PBEsol ΔSCF on r2SCAN+rVV10 geometries predicts that a surface Al atom (bonded to 3 O, and to I of the adsorbate; 0.3 Å above the adsorbate-free surface's top heavy atom) beside intact adsorbed SiH2I2 on Al₂O₃(0001) (α phase, clean surface) (coverage 0.73 per nm²) (remark: its lab check passed, but had no case like this; at best metastable, as a reacted form is lower) has a core-level Al 2p3/2 binding-energy shift (relative to the substrate's own line) of 0.21 eV.